According to r²SCAN molecular dynamics, the recoil ejection of Si2HCl3 from the surface of initially bare Si(100), with buckled dimers (p(2×2)), then modified (added HCl: 6.8 per nm²) (kick along the outward normal to the group Si2HCl3 as a whole, which has 2 Si-Si bonds to the surface and whose Si lies 3.16 Å below the highest atom, 1.18 nm² cell at 0 K, one trajectory after a recoil of 23.22 eV) has a local moment μ(Si$_{2}$HCl$_{3}$) (within atomic spheres, t = 9.87 fs) of 0.00 μ_B, a local moment μ(Si$_{2}$HCl$_{3}$) (within atomic spheres, t = 20.24 fs) of 0.00 μ_B, a local moment μ(Si$_{2}$HCl$_{3}$) (within atomic spheres, t = 30.69 fs) of 0.00 μ_B, a local moment μ(Si$_{2}$HCl$_{3}$) (within atomic spheres, t = 41.23 fs) of 0.00 μ_B, a local moment μ(Si$_{2}$HCl$_{3}$) (within atomic spheres, t = 51.91 fs) of 0.00 μ_B and a local moment μ(Si$_{2}$HCl$_{3}$) (within atomic spheres, t = 64.59 fs) of 0.00 μ_B.